LAK predicts that OsTeSe (P2/m, no. 10) has a theoretical band gap of 0.00 eV.